Computed values

## tetragonal MoSc2O5 [P4/m]
r²SCAN results
total magnetic moment per atom: 0.00 μB/atom

## monoclinic Au5O4B [C2/c]
r²SCAN results
total magnetic moment per atom: 0.00 μB/atom

## trigonal Mo2Fe3CsO11 [P321]
r2SCAN+U results
total magnetic moment per atom: 0.00 μB/atom

## monoclinic SnSr3O4 [P2_1/m]
r²SCAN results
total magnetic moment per atom: 0.00 μB/atom

## orthorhombic SnVNbTi [Pmmm]
r²SCAN results
total magnetic moment per atom: 0.00 μB/atom

## orthorhombic Mo2YN5 [Pmmn]
r²SCAN results
total magnetic moment per atom: 0.00 μB/atom

## rhombohedral Zn3MgS4 [R3c]
r²SCAN results
total magnetic moment per atom: 0.00 μB/atom

## tetragonal Al4CuFe3 [I4/mmm]
r²SCAN results
total magnetic moment per atom: 0.24 μB/atom

## orthorhombic VTiO4 [Cmmm]
r2SCAN+U results
total magnetic moment per atom: 0.00 μB/atom

## triclinic NbTaGe2As6 [P-1]
r2SCAN+rVV10 results
total magnetic moment per atom: 0.00 μB/atom

## tetragonal Ga2ZnSiO6 [P4_2/nmc]
r²SCAN results
total magnetic moment per atom: 0.00 μB/atom

## FeIrGa [Imm2]
r2SCAN+rVV10 results
total magnetic moment per atom: 1.13 μB/atom

## cubic SnV6Sb [Pm-3]
r²SCAN results
total magnetic moment per atom: 0.00 μB/atom

## monoclinic W2SnSe6 [C2/m]
r2SCAN+rVV10 results
total magnetic moment per atom: 0.00 μB/atom

## orthorhombic NiTiP [Pnma]
r²SCAN results
total magnetic moment per atom: 0.00 μB/atom

## rhombohedral ScMnNaO3 [R3m]
r2SCAN+U results
total magnetic moment per atom: 0.00 μB/atom

## ScVAsSe2 [P2/m]
r2SCAN+rVV10 results
remark: the magnetic order is undecided
total magnetic moment per atom: 0.00 μB/atom

## cubic SnHgSr [F-43m]
r2SCAN+rVV10 results
total magnetic moment per atom: 0.00 μB/atom

## trigonal V2Sc5BeLiN8 [P3m1]
r²SCAN results
total magnetic moment per atom: 0.00 μB/atom

## trigonal Ga2GeSb [P-3m1]
r2SCAN+rVV10 results
total magnetic moment per atom: 0.00 μB/atom

## tetragonal Ti4CrFeC4H2 [P4mm]
r²SCAN results
total magnetic moment per atom: 0.00 μB/atom

## monoclinic MoCoNiS4 [C2]
r2SCAN+rVV10 results
total magnetic moment per atom: 0.09 μB/atom

## WOsSi3 [I4mm]
r²SCAN results
total magnetic moment per atom: 0.00 μB/atom

## Zn3InBi3 [C222]
r2SCAN+rVV10 results
total magnetic moment per atom: 0.00 μB/atom